First-principles data

LDA gives a neutral antimony vacancy defect (site 1 of 3) in a sheet of BiSb3Se4Te2 (cell size N_atoms = 20) (remark: doubtful) a work function φ of 5.83 eV.

r2SCAN predicts that a neutral nitrogen vacancy defect in ZrHf2CN2 (P-3m1, #164) (pure-element reservoirs, 24-atom supercell) has a formation energy of 3.66 eV.

PBE predicts that nitrogen-site carbon (next to 3 Si) in Ge3Si3N8 (R3, #146) (1/16 substitution) has a total spin moment m_s of the cell of 0.999 Bohr magnetons and a maximum site-projected spin moment of 0.341 Bohr magnetons.

PBE predicts that a (100)-oriented surface of tungsten molybdenum silicide W2MoSi6 (C2/m, #12) (film 11.8 angstroms in thickness) has a N(E) within ~0.2 eV of E_F of 0.337 states/eV per atom.